Calculations on hydrogen interstitial near the interface between orthorhombic Hf0.5Zr0.5O2(100) and amorphous SiO2 (4.1 Å into the orthorhombic Hf0.5Zr0.5O2 from interface 2, bonded to 1 O at charge +1, bonded to 1 Hf + 2 Zr at charge -1) with HISS (remark: one site in one model; shallow levels aren't counted; its depth differs with its charge) yield a stable charge state with the Fermi level at the VBM of orthorhombic Hf0.5Zr0.5O2 of 1 e and an equilibrium defect charge state for EF at the orthorhombic Hf0.5Zr0.5O2 CBM of -1 e.